Simulation summary

With PBEsol, we obtain for polar orthorhombic (Pca21) HfO₂ with Ba on 6.25% of the cation sites and Ta on 12.5% of the cation sites (σ = 0, Hf₂₆Ta₄Ba₂O₆₄ SQS (one configuration), monodomain, direction 1 = longest axis, direction 3 = +P defined from the fluorite structure) (remark: not checked against measurements) a piezoelectric constant e33 of -1.43 C/m², a piezoelectric constant e31 of -2.13 C/m², a piezoelectric constant e32 of -1.95 C/m², a piezoelectric constant e15 of -0.33 C/m² and a piezoelectric constant e24 of 0.55 C/m².